Calculated properties

[DFT-r2SCAN] cubic zinc niobium fluoride (ZnNbF6) [Fm-3m, No. 225], under biaxial strain of -1% in the (001) plane: V/N = 15.7 Å^3/atom
[DFT-PBEsol] monoclinic manganese mercury fluoride (MnHgF2) [C2/m, No. 12]: V/N = 18.7 Å^3/atom